{"formula": "In3AlB8", "sg": "P6/mmm", "xc": "SG4", "formation energy from the elements [eV/atom]": 0.3}
{"formula": "MgTl2Se4", "sg": "P-42m, #111", "xc": "DFT-PBEsol", "Voigt–Reuss–Hill shear modulus [GPa]": 14.00, "E_Hill [GPa]": 36.15, "C11 [GPa]": 42.71, "C12 [GPa]": 27.12, "C13 [GPa]": 22.50}
{"formula": "FeNi3", "sg": "I4/mmm, #139", "xc": "DFT-r2SCAN", "magnetic moment per atom [μ_B/atom]": 1.3, "expt.": "FeNi3 (Cu3Au type, Pm-3m): saturation moment per atom = 1.2 μB (ordered, approximate)"}
{"formula": "Sc2Cu", "sg": "I4/mmm, #139", "xc": "PET-OMat-S (machine-learned potential)", "remark": "without LO-TO splitting", "top zone-centre optical mode [1/cm]": 191}
{"formula": "RhCo2Ru2Al5", "sg": "P4/mmm, #123", "xc": "MACE-MPA-0 (machine-learned potential)", "formation energy from the elements [eV/atom]": -0.7}
{"formula": "Ti4Te5S3", "sg": "Cm", "xc": "r2SCAN+D3(BJ)", "density [g/cc]": 5.219, "mean nearest-neighbor separation [Å]": 2.550, "a [Å]": 12.52, "b [Å]": 7.163, "lattice parameter c [Å]": 6.572, "lattice angle β of the conventional cell [deg]": 92.61}
{"formula": "Pb5Se5Te", "sg": "C2/m, #12", "xc": "DFT-r2SCAN", "formation energy from the elements [eV/atom]": -0.5}
{"formula": "VRu8", "sg": "I4/mmm", "xc": "DFT-PBEsol", "V/N [Å^3/atom]": 13}
{"formula": "Pb5Se4Te", "sg": "Immm, #71", "xc": "PET-OMat-S (machine-learned potential)", "Voigt–Reuss–Hill shear modulus [GPa]": 20.86, "E_Hill [GPa]": 53.81, "Poisson's ratio from the Hill-averaged bulk and shear moduli": 0.290, "longitudinal wave velocity of the polycrystalline aggregate [km s⁻¹]": 2.987, "S-wave velocity of the polycrystalline material [km s⁻¹]": 1.625, "Debye temperature (elastic) [K]": 171.6}
{"formula": "SnPb5S2Se4", "sg": "C2/m, #12", "xc": "PET-MAD-S 1.6 (machine-learned potential)", "V/N [Å^3/atom]": 28}
{"formula": "Ta8Ru3Mg", "sg": "P4/mmm, #123", "xc": "DFT (LDA)", "D(E) averaged from about 0.4 eV below to about 0.4 eV above EF [states/eV per atom]": 0.854}
{"formula": "MoPtAu", "sg": "Cmmm, #65", "xc": "PET-OMat-S (machine-learned potential)", "remark": "without LO-TO splitting", "top zone-centre optical mode [1/cm]": 204}
{"formula": "Sc3Zr2Co2", "sg": "C2/m, #12", "xc": "DFT-r2SCAN", "calculated bandgap [eV]": 0.0}
{"formula": "NaCdCl3", "sg": "R-3, #148", "xc": "DFT-PBEsol", "me* [m₀]": 0.39}
{"formula": "HoKSe2", "sg": "R-3m, #166", "xc": "DFT-PBEsol", "formation energy from the elements [eV/atom]": -1.7}
{"formula": "VSn3Se8", "sg": "P2/m, #10", "xc": "DFT (LDA)", "remark": "doubtful: it includes the strain energy of another functional's geometry", "formation energy from the elements [eV/atom]": -0.4}